Calculated properties

Calculations on the OH⁻ + CrO fragmentation channel in DEA to gaseous CrO(OH) with PBE0-D3(BJ)//ωB97X-D3(BJ) (remark: not checked against measurements) yield a thermochemical threshold Eth(0 K) of 2.80 eV.
Calculations on W_3 on H-terminated Si(100)-(2×1), one H per dimer atom (lowest form found, including any reaction with the surface) with DFT-PBEsol (remark: the same calculation in r2SCAN+rVV10 missed its lab check; an atom lies within the surface; it reacts with the surface, and a lower structure may well be missing) yield a formation energy per atom with respect to bulk metal of 2.29 eV and an Eb/n relative to isolated gas-phase atoms (positive = bound) of 6.85 eV.